Compound  Space group  Case  Method  Cell volume per atom [Å³/atom]
In2Sn7  P-31m  +1% biaxial strain in the (0001) plane  PET-OMAD-S (machine-learned potential)  26.4